Computed values

Zr-In-Al compound ZrIn2Al [I4/mmm], Al_i^0, 36 atoms per supercell, pure elements as reference by DFT-PBEsol (remark: doubtful) => formation energy E_f 1.91 eV
TaO2F [Ima2], W substituting for Ta, 1 in 8 by LDA+U (remark: doubtful) => total magnetic moment per cell 0.294 Bohr magnetons, maximum site-projected spin moment 0.120 Bohr magnetons
Cs2BiF6 [P-3m1], (10-10) surface, 11.2 Å film by r2SCAN+SOC (remark: doubtful: the average over energy may be far from the value at the Fermi level itself, and can even change the other way) => near-Fermi-level density of states (DOS, window half-width ≈ 0.2 eV) 0.561 states/eV per atom
Ta-Mo-Rh compound Ta3Mo2Rh [Cmmm] by DFT-r2SCAN => E_f -0.35 eV per atom
Cd7HgS4Se4 [P1], V_Cd^0 (site 3 of 7), 32-site supercell by DFT-HSE06 (remark: doubtful: the run may have ended in a false, metastable or unconverged electronic or spin state) => theoretical width of the largest electronic gap close to EF 1.535 eV, theoretical electronic gap between occupied and empty levels 0.000 eV
Ca3SeC3 [P-6m2] by DFT-PBEsol => incompressibility 63 GPa
potassium palladium telluride K2PdTe2 [Immm] by DFT (LDA) (remark: doubtful: the gap is so narrow that the bands may be inverted) => harmonic mean of the directional hole effective masses 0.425 m_0
Ga3AlPAs3 [Pmm2], Si_Al, 1-in-4 replacement by DFT-HSE06 => theoretical width of the largest electronic gap close to EF 1.706 eV, theoretical electronic gap between occupied and empty levels 0.000 eV